Computed values

At the HSE12 level, ordered In<sub>0.4</sub>Ga<sub>0.2</sub>Al<sub>0.4</sub>Sb (R3m) (pressurized to 0.5 GPa) shows a calculated VBM–CBM gap of 0.86 eV.